Simulation summary

With r²SCAN+U, we obtain for Y2MnFeO6 (space group P21/c, #14) (remark: without LO-TO splitting) a top zone-centre optical mode of 629 cm⁻¹.